Computed values

* BiZn<sub>2</sub>Au<sub>10</sub> (#2), neutral point defect C<sub>i</sub>, cell size N<sub>atoms</sub> = 26: v2-sregTM density of states N(E) averaged over approximately E<sub>F</sub> ± 0.4 eV 0.310 states/eV per atom
* Sn<sub>8</sub>AgAu<sub>4</sub>Pd<sub>3</sub> (#164): r2SCAN meta-GGA density of states N(E) averaged over approximately E<sub>F</sub> ± 0.4 eV 0.350 states/eV per atom
* GeSi<sub>2</sub>C<sub>2</sub>Sn (#25), point defect N<sub>C</sub> (next to 4 Si), sublattice concentration 1/8: HSE06 hybrid DFT density of states N(E) averaged over approximately E<sub>F</sub> ± 0.4 eV 0.143 states/eV per atom
* MnTa<sub>2</sub>Se<sub>4</sub> (#2): r2SCAN meta-GGA density of states N(E) averaged over approximately E<sub>F</sub> ± 0.4 eV 0.280 states/eV per atom, highest spin magnetic moment among all atomic sites 4.350 Bohr magnetons
* NiPdScSi<sub>3</sub> (#12), point defect Pt<sub>Pd</sub>, sublattice concentration 1/8: r2SCAN+SOC density of states N(E) averaged over approximately E<sub>F</sub> ± 0.4 eV 0.359 states/eV per atom
* HfPtNi4 (F-43m): DFT-LDA density of states N(E) averaged over approximately E<sub>F</sub> ± 0.4 eV 1.154 states/eV per atom
* Nb3Cu (P4/nmm): r2SCAN meta-GGA density of states N(E) averaged over approximately E<sub>F</sub> ± 0.4 eV 0.837 states/eV per atom
* Bi<sub>3</sub>TiBa (#194), point defect Sr<sub>Ba</sub>, sublattice concentration 1/6: HSE06 hybrid DFT density of states N(E) averaged over approximately E<sub>F</sub> ± 0.4 eV 0.486 states/eV per atom
* Au6AgSn (P-6m2), neutral Ag interstitial, 24-atom cell: HISS density of states N(E) averaged over approximately E<sub>F</sub> ± 0.4 eV 0.211 states/eV per atom
* CuNiIrBa (#160), point defect Co<sub>Ir</sub>, sublattice concentration 1/8: r2SCAN+rVV10 density of states N(E) averaged over approximately E<sub>F</sub> ± 0.4 eV 0.666 states/eV per atom, near-E<sub>F</sub> spin polarization -9.10 %, total spin magnetic moment of the cell 3.113 Bohr magnetons, highest spin magnetic moment among all atomic sites 2.064 Bohr magnetons
* A15 SnTa<sub>3</sub>, point defect Cd<sub>Sn</sub>, dopant: Cd, 25%: HSEsol density of states N(E) averaged over approximately E<sub>F</sub> ± 0.4 eV 0.901 states/eV per atom
* CsCl-type cobalt monosilicide: r2SCAN meta-GGA density of states N(E) averaged over approximately E<sub>F</sub> ± 0.4 eV 0.492 states/eV per atom, near-E<sub>F</sub> spin polarization -63.62 %, highest spin magnetic moment among all atomic sites 0.963 Bohr magnetons
* La<sub>2</sub>SbBr<sub>2</sub> (#164): rev-vdW-DF2 density of states N(E) averaged over approximately E<sub>F</sub> ± 0.4 eV 0.465 states/eV per atom
* CoSr<sub>2</sub>O<sub>2</sub>Br<sub>2</sub> (#139): r2SCAN+D3(BJ) density of states N(E) averaged over approximately E<sub>F</sub> ± 0.4 eV 0.098 states/eV per atom, near-E<sub>F</sub> spin polarization -42.52 %, highest spin magnetic moment among all atomic sites 2.417 Bohr magnetons
* Rh2O3(II)-type diiron trioxide (#60): DFT (PBEsol) density of states N(E) averaged over approximately E<sub>F</sub> ± 0.4 eV 0.777 states/eV per atom, near-E<sub>F</sub> spin polarization -82.89 %, highest spin magnetic moment among all atomic sites 0.887 Bohr magnetons [measured: Fe2O3 (α, corundum, R-3c): ordered moment 5 μB (for Fe, approximate, neutron diffraction)]
* PtTaSe<sub>2</sub>Te<sub>2</sub> (#164), neutral point defect V<sub>Se</sub>, cell size N<sub>atoms</sub> = 24: LAK density of states N(E) averaged over approximately E<sub>F</sub> ± 0.4 eV 0.451 states/eV per atom
* InLa<sub>4</sub>Cl<sub>5</sub> (#2), point defect Se<sub>Cl</sub> (site 2 of 3), sublattice concentration 1/20: HISS density of states N(E) averaged over approximately E<sub>F</sub> ± 0.4 eV 0.299 states/eV per atom
* BiTeS<sub>2</sub>O (#129): DFT (PBEsol) density of states N(E) averaged over approximately E<sub>F</sub> ± 0.4 eV 0.185 states/eV per atom
* In<sub>4</sub>N<sub>2</sub>PAs (#156), point defect Ge<sub>P</sub>, sublattice concentration 1/4: r2SCAN meta-GGA density of states N(E) averaged over approximately E<sub>F</sub> ± 0.4 eV 0.140 states/eV per atom
* AgY<sub>5</sub>Mg<sub>4</sub> (#123), point defect La<sub>Y</sub> (site 3 of 3), sublattice concentration 1/20: DFT (PBEsol) density of states N(E) averaged over approximately E<sub>F</sub> ± 0.4 eV 1.018 states/eV per atom
* La2Ni4SbAs3 (P-4m2), Pb substituting for Sb, 1 in 4: HSE06 hybrid DFT density of states N(E) averaged over approximately E<sub>F</sub> ± 0.4 eV 0.397 states/eV per atom
* 1T-niobium(IV) sulfide, point defect N<sub>S</sub>, sublattice concentration 1/18: GFN1-xTB (tight binding) (remark: doubtful: it relaxed to a cell whose proportions differ from the given one's by over 8%) density of states N(E) averaged over approximately E<sub>F</sub> ± 0.4 eV 0.846 states/eV per atom
* Ga<sub>7</sub>Ag (#225), point defect Al<sub>Ga</sub> (next to 12 Ga), sublattice concentration 1/28: SG4 density of states N(E) averaged over approximately E<sub>F</sub> ± 0.4 eV 0.386 states/eV per atom
* trivanadium tetrasulfide (V<sub>3</sub>S<sub>4</sub>) (#176), point defect Ti<sub>V</sub>, sublattice concentration 1/12: r2SCAN meta-GGA density of states N(E) averaged over approximately E<sub>F</sub> ± 0.4 eV 0.513 states/eV per atom